First-principles data

A C atom (bonded to H, C and N; one of 2 alike) of intact adsorbed 1,3-dimethylimidazol-2-ylidene on (0001) surface of ruthenium with every fcc hollow occupied by one hydrogen atom (at a coverage of 0.99/nm²) was studied in r2SCAN on r2SCAN+rVV10 geometries (remark: at best metastable, as a reacted form is lower), where its Bader charge of C (ground state) equals 0.39 e.

A C atom (in C12H15HfS; bonded to H, 2 C and Hf; one of 8 alike) of the adsorbed product of the step O-Hf(MeCp)2(OMe)* + H2S → O-Hf(MeCp)2(SH)* + MeOH (earlier: Hf(MeCp)2Me(OMe) binds at O-H and loses Me as CH4) on (101) face of alpha-cristobalite SiO2 carrying 4.9 hydroxyls per square nanometre as single silanols (at a coverage of 0.61/nm²) was studied in r2SCAN on r2SCAN+rVV10 geometries (remark: the product may have lower forms), where its Bader charge of C (ground state) equals -0.22 e, its Bader charge of C (with the core hole, counting its charge) equals -1.29 e, its adsorbate's gain of Bader electrons with the core hole (which overstates the charge transfer) equals 0.08 and its range of the initial-state C 1s shifts over the like atoms (highest less lowest) equals 0.33 eV.

A C atom (in C8H10O2Ru; bonded to 3 C and Ru; one of 2 alike) of the adsorbed product of the step Ru(dmbd)(CO)3 → Ru(dmbd)(CO)2* + CO* (dmbd = 2,3-dimethylbutadiene) on bare Mo(110) slab (at a coverage of 0.89/nm²) was studied in r2SCAN on r2SCAN+rVV10 geometries (remark: the product may have lower forms; a charge-transfer final state, so the main line may lie higher), where its Bader charge of C (with the core hole, counting its charge) equals -1.19 e and its adsorbate's gain of Bader electrons with the core hole (which overstates the charge transfer) equals 0.86.